First-principles data

Compound; Space group; Theory; ΔHf [eV per atom]; measured
LaThNi4; Cmmm, no. 65; r2SCAN meta-GGA; -0.32; -
potassium fluorosilicate; P-3m1, no. 164; r2SCAN meta-GGA; -3.42; K2SiF6 (Fm-3m): formation enthalpy -2956 kJ/mol (298 K)
Zr5Sn2Si; Cmcm, no. 63; r2SCAN meta-GGA; -0.71; -
Rb2NaHoCl6; I4/m, no. 87; r2SCAN+rVV10; -2.49; -